Calculated properties

With HSE06 hybrid DFT, we obtain for substitutional Ti on the Al site in AlN (charge -1, spin 1, about C3v symmetry, nucleus: Al with 4 N at 1.84 to 1.92 Å, 3.22 Å from the atom with the most spin, mean of 3 alike) (remark: the isotropic part lacks core polarization) an a_iso(²⁷Al) of 2.52 MHz and a b(²⁷Al) = (A_∥ − A_iso)/2 of -0.29 MHz.
With PBEsol on HSE06 geometries, we obtain for C on Al's site next to Cl on O's site in alpha-Al2O3 (R-3c) (charge +1, spin 1/2, about C1 symmetry, nucleus: Al with 6 O at 1.83 to 1.97 Å, 2.71 Å from the atom with the most spin) (remark: the isotropic part lacks core polarization) an a_iso(²⁷Al) of 45.3 MHz and a b(²⁷Al) = (A_∥ − A_iso)/2 of 2.57 MHz.